First-principles data

With MACE-MPA-0 (machine-learned potential), we obtain for triclinic SiGe5O12 (space group P1, No. 1) a formation energy of -2.0 eV per atom.
With PBEsol, we obtain for Ga2AlNP2 (space group I-4m2) (-3% uniaxial strain along [001]) a theoretical E_g of 0.9 eV.
Calculations on V3Si2 (space group P4/mbm) with rMS-RPBEl yield a near-Fermi-level density of states (DOS, window half-width ≈ 0.2 eV) of 0.814 states/eV per atom.
Calculations on cubic CaCu2In (space group Fm-3m, No. 225) with r2SCAN yield a near-Fermi-level density of states (DOS, window half-width ≈ 0.2 eV) of 0.441 states/eV per atom and a Fermi velocity averaged over the Fermi surface of 7.651 10⁵ m/s.
Calculations on CuAu-I-type GaAs0.5Sb0.5 with PBE0 yield a theoretical minimum direct band gap of 1.150 eV. In the lab, GaAs0.5Sb0.5 (alloy, F-43m) shows a band gap of 0.81 eV.
With optB88-vdW, we obtain for monoclinic ordered InTe0.5Se0.5 (space group Cm, No. 8) (uniaxial [010] strain of +3%) (remark: doubtful: it relaxed to a cell whose proportions differ from the given one's by over 8%; without LO-TO splitting) a highest Γ-point phonon frequency of 188 cm^-1.
With optB86b-vdW, we obtain for tetragonal HfAlSe (space group P4/nmm, No. 129) a theoretical E_g of 0.0 eV.
Calculations on MoRh2Zn (space group Pmmm) with r2SCAN yield a ρ_calc of 10.84 g/cm³, an avg. NN distance r_NN of 2.673 Å, a lattice parameter a of 2.783 Å, a b of 3.618 Å, a c of 5.584 Å and an average distance from the Mo site to its 12 nearest neighbors of 2.716 Å.
With HSE06, we obtain for trigonal Ta2W3Ti4 (space group P-3m1, No. 164) (remark: doubtful) a near-Fermi-level density of states (DOS, window half-width ≈ 0.2 eV) of 1.220 states/eV per atom.
Calculations on orthorhombic Fe2Pd4CuPt (space group Cmmm, No. 65) with MACE-MPA-0 (machine-learned potential) yield a formation energy of -0.1 eV per atom.
Calculations on rhombohedral AlB4As5 (space group R3m, No. 160) with PET-MAD-S 1.6 (machine-learned potential) yield a wavenumber of the lowest-lying optical phonon at the Brillouin zone centre (negative if imaginary) of 71.59 cm^-1.
With r2SCAN+SOC, we obtain for monoclinic ZrVC (space group C2/m, No. 12) a near-Fermi-level density of states (DOS, window half-width ≈ 0.2 eV) of 0.646 states/eV per atom.